According to DFT (r2SCAN), an In atom (bonded to 5 O; 3.27 Å from the defect) at interstitial H (charge -1; as H on metal; nearest metals In at 1.9 Å, In at 1.9 Å, In at 3.1 Å, In at 3.3 Å and Zn at 3.4 Å) in amorphous In-Zn oxide (In:Zn = 5:1) (remark: not checked against measurements; a learned potential made the glass; usually not the lowest form at this charge; without the cell's charged background, about 0.2 eV higher per unit of positive charge; with the core hole its sign may differ) has an initial-state In 1s binding-energy shift (relative to its element's mean in the defect-free film) of 0.11 eV and an initial-state In 1s binding-energy shift (relative to the same atom without the defect) of -0.01 eV.

According to DFT (r2SCAN), an In atom (bonded to 6 O; 3.74 Å from the defect) at an O vacancy holding one H (charge -1; as H on metal; the missing O was bonded to 4 In; nearest metals In at 2.2 Å, In at 2.3 Å, In at 2.5 Å, In at 2.6 Å and Ga at 3.5 Å) in amorphous phase of In-Ga-Zn-O with 3:1:1 cation stoichiometry (remark: not checked against measurements; a learned potential made the glass; it may ionize in a larger cell; metals trap two of the electrons, and in HSE06 such forms are almost never as stable as charge +1; without the cell's charged background, about 0.2 eV higher per unit of positive charge; with the core hole its sign may differ) has an initial-state In 1s binding-energy shift (relative to its element's mean in the defect-free film) of 0.17 eV and an initial-state In 1s binding-energy shift (relative to the same atom without the defect) of 0.12 eV.